Computed values

N_O + H near the interface of amorphous SiO$_{2}$ on amorphous InGaZnO$_{4}$, 6.5 Å deep in a-InGaZnO$_{4}$, measured from interface 1
functional: r²SCAN
remark: one site in one model; the glass itself may hold the carrier; the passivant doesn't stay bonded at the defect; includes a wider rearrangement of the stack; an unsure charge correction; the same calculation in HSE06 missed its lab check
transition level above valence band of amorphous InGaZnO4 (+6/+5): 1.04 eV
transition level above valence band of amorphous InGaZnO4 (+5/0): 1.20 eV